Computed values

amorphous HfO2 with 6.7 OH per nm², reaction O-H* + HfCpCl3 → O-HfCl3* + CpH (HfCpCl3 = trichloro(cyclopentadienyl)hafnium) at a full inhibitor layer of butanethiol (bound by BuSH + OH* → C4H9S* + H2O; 3.3 per nm²), 1.19 nm² cell, gas at 10 Pa by transition-state theory on HSE06-D3(BJ)//r2SCAN+rVV10 (remark: not checked against measurements; an unconfirmed saddle; one patch of a glass that a learned potential made; with estimated vibrations) → log10 of the first-order rate constant for reaction of the adsorbed species, in s⁻¹, at 250 °C -8.9
a-SiO2 with a surface OH coverage of 4.1 per nm², reaction O-H* + Ru(acac)3 → O-Ru(acac)2* + Hacac (Ru(acac)3 = tris(acetylacetonato)ruthenium) at a full inhibitor layer of acetic acid (bound by AcOH + OH* → C2H3O2* + H2O; 3.4 per nm²), less one molecule per cell,, 1.45 nm² cell, gas at 10 Pa by transition-state theory on HSE06-D3(BJ)//r2SCAN+rVV10 (remark: not checked against measurements; crowded by its periodic images; from a constrained structure, not a true saddle; one patch of a glass that a learned potential made; the slab has a lower form; the top may be a constrained point on the way into the layer; with estimated vibrations) → log10 of the first-order rate constant for reaction of the adsorbed species, in s⁻¹, at 250 °C -5.7